First-principles data

Q: What does PET-OMAD-S+D3(BJ) (machine-learned potential) give for Br3 Cl3 Cs1 Pd1 Rb1 (C2, #5) (remark: doubtful: the cell and its end members may not have kept one structure)?
A: The mixing enthalpy with respect to F-43m CsRbPdCl6 and F-43m CsRbPdBr6 is 4.054 meV per atom.

Task: estimate the DFT (LDA) result for CsRbPdBrCl5 (Imm2) (remark: doubtful: it includes the strain energy of another functional's geometry).
Answer: mixing enthalpy with respect to F-43m CsRbPdCl6 and F-43m CsRbPdBr6 2.758 meV per atom

Task: estimate the DFT (r2SCAN) result for Br5 Cl1 Cs1 Pd1 Rb1 (Imm2, #44).
Answer: mixing enthalpy with respect to F-43m CsRbPdCl6 and F-43m CsRbPdBr6 2.184 meV per atom